DFT results

compound; space group; theory; result; measured
orthorhombic C18H10N2SSe; Pmn2_1; hybrid DFT (HSE06); calculated band gap Eg 2.90 eV; -
Gd2CdSe4; Fd-3m; r2SCAN+rVV10; "hull distance 36 meV atom⁻¹; E_coh per atom 4.68 eV/atom; density 6.06 g/cm³"; Gd2CdSe4 (Th3P4 type, I-43d): density 7.1 g/cm³ (X-ray density)